Task: estimate the HSE06 result for Sr₂SbBr(11-20) surface (space group R-3m) (thickness t = 7.1 Å).
Answer: electron affinity 2.88 eV

Task: estimate the PBEsol result for ordered PbSe₀.₅Te₀.₅(1 1 0) surface (space group P2/m) (thickness t = 3.8 Å).
Answer: electron affinity 3.87 eV

Task: estimate the r²SCAN result for CdAg₂SiSe₂Te₂(1 1 0) surface (space group Fmm2) (thickness t = 9.1 Å).
Answer: electron affinity 4.22 eV

Q: What does r2SCAN+D4 give for AlInCu₂Te₄(1 0 0) surface (space group I-4) (thickness t = 12.2 Å)?
A: The electron affinity is 3.64 eV.

Q: What does vdW-DF-C09 give for a sheet of HfPt2S3Se3 (space group Cm) (2 layers) (remark: doubtful)?
A: The electron affinity is 5.12 eV.

Task: estimate the HSE06 result for the (010) surface of Rb2LiVS4 (space group Fddd) (13.0 Å film).
Answer: electron affinity 3.34 eV

Q: What does r²SCAN give for Zn₃Be₂SSe₄(1 0 0) surface (space group I-4m2) (thickness t = 5.7 Å)?
A: The electron affinity is 3.78 eV.

Q: What does r²SCAN give for the (010) surface of Mg2CdZnSe4 (space group Cm) (6.3 Å film)?
A: The electron affinity is 3.39 eV.

Task: estimate the r²SCAN result for an isolated sheet of ZrHf₂S₄Se₂.
Answer: electron affinity 5.08 eV

Q: What does r²SCAN give for the neutral V(Se) defect (site 1 of 3) in a sheet of Pt₃Hf₂S₇Se₃ (30-atom host supercell) (remark: doubtful)?
A: The electron affinity is 4.82 eV.

Task: estimate the HSE06 result for HgCuSI(0 1 0) surface (space group Pna2₁) (thickness t = 12.5 Å).
Answer: electron affinity 3.98 eV

Task: estimate the LDA result for ordered Cd₀.₅Hg₀.₅S(1 0 0) surface (space group Pna2₁) (thickness t = 10.8 Å).
Answer: electron affinity 5.11 eV

Task: estimate the r²SCAN result for the (110) surface of ZrRhAs (space group F-43m) (8.5 Å film).
Answer: electron affinity 3.67 eV

Q: What does r2SCAN+D3(BJ) give for a sheet of Bi2S2Te (space group R3m) (1 layer) (remark: doubtful)?
A: The electron affinity is 5.16 eV.

Q: What does HISS give for an isolated sheet of ordered In₀.₅Al₀.₅Cl₃ (space group C2) (4-layer-thick film)?
A: The electron affinity is 3.46 eV.

Task: estimate the HSE06+D3 result for a sheet of Hf2S3Se (space group P21/m) (1 layer).
Answer: electron affinity 4.94 eV

Q: What does PBEsol give for the (110) surface of La2OSe2 (space group Cmc21) (16.1 Å film)?
A: The electron affinity is 3.59 eV.

Q: What does r2SCAN+rVV10 give for an isolated sheet of ordered Hf₀.₅Ti₀.₅S₂ (space group C2/m) (2-layer-thick film)?
A: The electron affinity is 5.75 eV.

Q: What does LDA give for an isolated sheet of Si₂Te₂I (space group P-1) (layer number N = 1)?
A: The electron affinity is 3.75 eV.

Q: What does SCAN give for AlAgSe₂(11-20) surface (space group R-3m) (thickness t = 3.7 Å)?
A: The electron affinity is 3.64 eV.

Q: What does vdW-DF2 give for an isolated sheet of ordered PtS₀.₅Se₁.₅ (space group Pm) (2-layer-thick film) (remark: doubtful)?
A: The electron affinity is 5.21 eV.

Task: estimate the SCAN+rVV10 result for the (110) surface of YSO (space group Cmce) (10.2 Å film).
Answer: electron affinity 2.25 eV

Q: What does sX-LDA give for Al₃As₂Sb(1 0 0) surface (space group Pmn2₁) (thickness t = 12.4 Å)?
A: The electron affinity is 4.36 eV.

Q: What does HSE06 give for SnSr₂(0 0 1) surface (space group Pnma) (thickness t = 10.0 Å)?
A: The electron affinity is 2.21 eV.